First-principles data

| Crystal | Space group | Functional | Result |
|---|---|---|---|
| LiAg3 | Cmmm | DFT-LDA | DOS within ~0.2 eV of E_F 0.298 states/eV per atom; average v_F 10.47 10⁵ m/s |
| AlGaN2 | P4/mmm | PBE+D3 | V/N 9.0 A^3/atom |